Formula & Symmetry & Case & Theory & Remark & Result \\
\hline
O$_8$TiV$_3$ & Cmmm & - & PBEsol & - & density of states within about 0.4 eV of the Fermi level 0.478 states/eV per atom; spin polarisation near the Fermi level 76.64 %; largest spin moment on one atom 0.777 μB \\
CdScSn & P$\bar{6}$2m & - & PBEsol & - & density of states within about 0.4 eV of the Fermi level 0.763 states/eV per atom \\
GeRu$_5$Si$_4$ & R$\bar{3}$m & Al on the Si site (AlSi) (8-fold site), 8.33% Al & PBEsol & - & density of states within about 0.4 eV of the Fermi level 0.172 states/eV per atom \\
hexagonal close-packed thallium & - & In substitutional (InTl), under -1% of biaxial strain in the (0001) plane, 1 in 36 & r2SCAN & - & density of states within about 0.4 eV of the Fermi level 0.436 states/eV per atom \\
theta-Al$_2$Cu & I4/mcm & - & PBE & - & density of states within about 0.4 eV of the Fermi level 0.340 states/eV per atom \\
Au$_7$Cs$_4$Sn$_2$ & R$\bar{3}$m & - & r2SCAN & - & density of states within about 0.4 eV of the Fermi level 0.257 states/eV per atom \\
GeSiTi$_2$ & C2/m & - & r2SCAN & - & density of states within about 0.4 eV of the Fermi level 0.569 states/eV per atom \\
CoNiV$_6$ & Pm$\bar{3}$ & - & LAK & - & density of states within about 0.4 eV of the Fermi level 0.946 states/eV per atom \\
alpha-nickel(II) sulfide & - & (11$\bar{2}$0) face, 3.4 Å film & LDA & - & density of states within about 0.4 eV of the Fermi level 1.033 states/eV per atom \\
As$_4$Mg$_3$Ni$_3$ & R3m & Li on the Mg site (LiMg), 1 in 9 & PBEsol & - & density of states within about 0.4 eV of the Fermi level 0.420 states/eV per atom \\
molybdenum ditelluride & - & Bi on the Mo site (BiMo) in a sheet, 8.33% Bi & LDA & - & density of states within about 0.4 eV of the Fermi level 0.382 states/eV per atom \\
CaH$_3$Ni & R$\bar{3}$m & Cd on the Ca site (CdCa), 1 in 7 & revTPSS & - & density of states within about 0.4 eV of the Fermi level 0.169 states/eV per atom \\
TiMoS4 & P-6m2 & In substituting for Mo, 1 in 4 & PBE+D2 & - & density of states within about 0.4 eV of the Fermi level 0.566 states/eV per atom \\
MoN$_2$W & Pmm2 & - & vdW-DF-cx & - & density of states within about 0.4 eV of the Fermi level 0.533 states/eV per atom \\
Ga4As3N & P-43m & - & AM05 & doubtful & density of states within about 0.4 eV of the Fermi level 0.099 states/eV per atom \\
Ge$_2$SiSn & P3m1 & neutral missing Ge atom (VGe) (next to 3 Ge and 1 Sn), 36-atom cell & revPBE & - & density of states within about 0.4 eV of the Fermi level 0.178 states/eV per atom \\
Ge$_3$Ir$_4$Si & R3 & Ni on the Si site (NiSi), 1 in 4 & r2SCAN & - & density of states within about 0.4 eV of the Fermi level 0.386 states/eV per atom \\
Al$_7$Co & P$\bar{6}$m2 & - & r2SCAN & - & density of states within about 0.4 eV of the Fermi level 0.415 states/eV per atom; spin polarisation near the Fermi level -12.28 %; largest spin moment on one atom 0.951 μB \\
FeGeHf & P31m & neutral missing Ge atom (VGe) (next to 6 Fe and 3 Hf), 27-atom cell & LDA & - & density of states within about 0.4 eV of the Fermi level 0.749 states/eV per atom; spin polarisation near the Fermi level -16.16 %; net spin moment of the cell 3.18 μB; largest spin moment on one atom 1.090 μB \\
Al$_4$CuZn & I422 & - & PBE & - & density of states within about 0.4 eV of the Fermi level 0.289 states/eV per atom \\
SSeTi & - & 2D sheet & PBE & doubtful: the average over energy may be far from the value at the Fermi level itself, and can even change the other way & density of states within about 0.4 eV of the Fermi level 0.236 states/eV per atom \\
W2Ta3 & Fmmm & neutral W vacancy, 35-atom cell & r²SCAN+D3(BJ)-ATM & - & density of states within about 0.4 eV of the Fermi level 0.914 states/eV per atom \\
N$_3$Nb$_2$Ti & Cmcm & - & vdW-DF-C09 & - & density of states within about 0.4 eV of the Fermi level 0.380 states/eV per atom \\
A15 GeMo$_3$ & Pm$\bar{3}$n & - & PBE & - & density of states within about 0.4 eV of the Fermi level 0.524 states/eV per atom \\
A15 V3Ir & Pm-3n & Fe substituting for Ir, 1 in 8 & r2SCAN & - & density of states within about 0.4 eV of the Fermi level 0.661 states/eV per atom \\
Al$_6$Cu$_2$Ru & P$\bar{3}$m1 & - & r2SCAN & - & density of states within about 0.4 eV of the Fermi level 0.361 states/eV per atom \\
GaO$_3$Ti & R3c & - & PBEsol & - & density of states within about 0.4 eV of the Fermi level 0.518 states/eV per atom; spin polarisation near the Fermi level 92.33 %; largest spin moment on one atom 0.658 μB \\
Ge$_3$Nb$_5$ & Fmmm & - & LDA & - & density of states within about 0.4 eV of the Fermi level 0.424 states/eV per atom \\
In2GaTe3 & P-3m1 & - & optB88-vdW & - & density of states within about 0.4 eV of the Fermi level 0.421 states/eV per atom \\
NiSi$_4$Ti$_3$ & Pm & neutral missing Si atom (VSi) (next to 2 Ni, 2 Si and 5 Ti), 32-atom cell & PBEsol & doubtful: the average over energy may be far from the value at the Fermi level itself, and can even change the other way & density of states within about 0.4 eV of the Fermi level 0.573 states/eV per atom \\
CGeSi$_6$ & Cm & - & revTPSS & - & density of states within about 0.4 eV of the Fermi level 0.057 states/eV per atom \\
Fe$_7$Ru & P$\bar{6}$m2 & - & LDA & doubtful & density of states within about 0.4 eV of the Fermi level 1.254 states/eV per atom \\